According to r²SCAN, tetragonal Ca₂Pd₄InSi₃ (P-4m2, No. 115) has an ε2^inter(3 eV) of 3.8 and an ε2^inter(5 eV) of 6.0.